Simulation summary

| formula | space group | case | functional | result |
|---|---|---|---|---|
| tetragonal ordered Ti₀.₅Hf₀.₅C | #123 | - | DFT-PBE | in-plane ρ_0 × λ (⊥ c) 26.09 10⁻¹⁶ Ω m²; ρ_0λ along c 24.32 10⁻¹⁶ Ω m²; VRH Poisson's ratio 0.203; aggregate compressional wave velocity V_P 7.243 km/s; isotropic aggregate V_S 4.421 km/s; Debye temperature derived from elastic moduli 644.5 K |
| tetragonal Pd₂Zn₃ | #123 | at the lattice parameters of Pd₂Cu₃ | WC | mean density of states in a window of roughly ±0.2 eV centred on E_F 0.271 states/eV per atom |
| tetragonal sodium thioarsenate | #114 | - | DFT-PBE | V/N 23 A^3/atom |
| orthorhombic MgHgZnTe₃ | #44 | +2% [010] uniaxial strain, lateral dimensions fixed | PBEsol+U | electron band mass 0.07 m_e |